Au3Si (Pm-3m) | DFT-r2SCAN | formation energy: 0.26 eV atom⁻¹